monoclinic WMoSi4(100) slab (#12), d_slab = 3.9 Å; DFT-LDA; density of states within about 0.2 eV of the Fermi level 1.147 states/eV per atom
rhombohedral ReAg2Cl6 (#148), sheet, 2-layer; rev-vdW-DF2; electron affinity 5.68 eV
TaN, (10-10) film, roughly 8 angstroms thick; DFT (PBEsol); density of states within about 0.2 eV of the Fermi level 0.383 states/eV per atom
monoclinic Cu2In2S3Se (#5); DFT (PBEsol); lattice constant a 12.47 Å; lattice constant b 5.553 Å; lattice constant c 5.552 Å
monoclinic MnPS3 (#12); rev-vdW-DF2 (remark: not the ground state); net magnetic moment 0.98 μB per atom
tetragonal CrN (#139); DFT (PBEsol); density of states within about 0.4 eV of the Fermi level 0.632 states/eV per atom; largest spin moment on one atom 2.133 μB [experiment: CrN (NaCl type): ordered moment 2.4 μB (for Cr, low temperature, neutron diffraction)]
orthorhombic PtSn4(001) slab (#68), d_slab = 9.6 Å; rev-vdW-DF2 (remark: doubtful); density of states within about 0.2 eV of the Fermi level 0.546 states/eV per atom
rutile MgF2(001) slab, d_slab = 6.0 Å; r2SCAN meta-GGA; mean distance to the nearest neighbour 1.891 Å; distance between the film's outermost nuclei 4.671 Å; shortest distance between two atoms 1.869 Å